At the DFT-HSE06 level, Mg2Zn3Se4Te in R3m shows a calculated band gap of 1.5 eV.